Computed values

Calculations on the gas-phase silylation Pt(CH3)2(cod) + Si2Cl6 → Pt(SiCl3)(CH3)(cod) + SiCl3CH3 (cod: 1,5-cyclooctadiene) with PW6B95-D3(BJ)//ωB97X-D3(BJ) (remark: not checked against measurements) yield a ΔH$_r$(T = 298 K) of -154.5 kJ/mol.
With r2SCAN-D4//ωB97X-D3(BJ), we obtain for the gas-phase ligand exchange Pt(CH3)2(cod) + Al(N(CH3)2)3 → Pt(N(CH3)2)(CH3)(cod) + Al(N(CH3)2)2(CH3) (cod: 1,5-cyclooctadiene) (remark: not checked against measurements) a ΔH$_r$(T = 298 K) of 73.5 kJ/mol.
Calculations on the ligand redistribution TiH$_3$I(g) + SiH$_4$(g) → TiH$_4$(g) + SiH$_3$I(g) with PBE0-D3(BJ)//ωB97X-D3(BJ) (remark: not checked against measurements) yield a ΔH$_r$(T = 298 K) of 121.2 kJ/mol.
With r2SCAN-D4//ωB97X-D3(BJ), we obtain for Si(CH$_3$)$_2$(N(CH$_3$)$_2$)(NH$_2$) + NH$_3$ → Si(CH$_3$)(N(CH$_3$)$_2$)(NH$_2$)$_2$ + CH$_4$ (gas phase) a ΔH$_r$(T = 298 K) of -70.4 kJ/mol.
Calculations on the Ga(CH$_3$CH)(C$_2$H$_5$)$_2$ + CHF$_3$ abstraction channel of the gas-phase Ga(C$_2$H$_5$)$_3$ + CF$_3$ reaction with PBE0-D3(BJ)//ωB97X-D3(BJ) yield a ΔH$_r$(T = 298 K) of -47.4 kJ/mol.
With PW6B95-D3(BJ)//ωB97X-D3(BJ), we obtain for the gas-phase ligand exchange Ti(CH3)2Cp2 + BH3 → TiH(CH3)Cp2 + BH2CH3 (remark: not checked against measurements) a ΔH$_r$(T = 298 K) of -45.2 kJ/mol.
With ωB97M-V//ωB97X-D3(BJ), we obtain for the ligand redistribution MoO$_2$F$_2$(g) + BCl$_3$(g) → MoO$_2$ClF(g) + BCl$_2$F(g) (remark: not checked against measurements) a ΔH$_r$(T = 298 K) of -59.0 kJ/mol, a reaction Gibbs energy Δ$_r$G at 100 °C and 1 bar of -64.6 kJ/mol, a reaction Gibbs energy Δ$_r$G at 200 °C and 1 bar of -66.0 kJ/mol, a reaction Gibbs energy Δ$_r$G at 300 °C and 1 bar of -67.4 kJ/mol and a reaction Gibbs energy Δ$_r$G at 400 °C and 1 bar of -68.8 kJ/mol.
Calculations on the gas-phase abstraction SiH(N(CH3)2)3 + CH3 → SiH(N(CH2)(CH3))(N(CH3)2)2 + CH4 with r2SCAN-D4//ωB97X-D3(BJ) yield a ΔH$_r$(T = 298 K) of -58.0 kJ/mol.